Compound, Case, Method, Remark, Result
"otherwise H-covered Si0.75Ge0.25(001)-2×1, strained to the lattice of Si (−1.0%)", "reaction SiH2Cl2(g) → SiH2Cl* + Cl* (dissociative adsorption; SiH2Cl goes to the Ge atom and Cl to the Si atom) at the two atoms of one dimer (bare Si and bare Ge), 2.36 nm² cell", r2SCAN+rVV10, not checked against measurements; one random arrangement of the alloy, E_ads before reaction (negative = bound) -0.41 eV; E_rxn (product vs. separated reactants) -2.13 eV
"fluorinated β-Ga2O3(010), with 11.6 F per nm²", "reaction Ga* + 3 F* + 3 SiI4(g) → Ga vacancy + GaI3(g) + 3 SiFI3(g) at a top Ga atom (originally bonded to 3 F and 2 O), 1.37 nm² cell", HSE06-D3(BJ)//r2SCAN+rVV10, "r2SCAN+rVV10 missed its lab check on which materials etch; the surface is metastable, as it has a lower form", energy of the overall reaction per atom removed 1.18 eV